According to HSE06 hybrid DFT, Ga2GeSe in I-42d has a calculated least direct gap of 1.28 eV.
At the HSE06 hybrid DFT level, tetragonal magnesium bismuthide (Mg₃Bi₂) in P4₂/nmc, no. 137 shows a calculated least direct gap of 0.58 eV.